DFT results

rhombohedral Y2OSeTe in R3m, rhombohedral; PBE+D3(BJ); calculated minimum direct band gap 1.035 eV
cubic NiCo2Te4 in Fd-3m, cubic; PBEsol; enthalpy of formation -0.25 eV/atom